Simulation summary

At the r2SCAN meta-GGA level, TaVN (P4/nmm) shows a net magnetic moment of 0.00 μB per atom.